Computed values

At the GGA-PBEsol level, Al4PAs3 (Amm2) ([001], [010] shear strain component = +1.8%) (remark: without LO-TO splitting) shows a highest optical phonon frequency at Γ of 403 cm^-1. At the LDA level, platinum ditelluride (P-3m1) (remark: without LO-TO splitting) shows a highest optical phonon frequency at Γ of 172 cm^-1.